First-principles data

compound; symmetry; functional; result
orthorhombic V₁₅Au; Pmmm, #47; DFT (r2SCAN); "mean Bader charge on vanadium atoms 0.14 e; mean Bader charge on gold atoms -2.06 e"
Zr2Pd9Bi; P4/mmm; DFT (r2SCAN); "mean Bader charge on zirconium atoms 1.82 e; mean Bader charge on palladium atoms -0.47 e; mean Bader charge on bismuth atoms 0.55 e"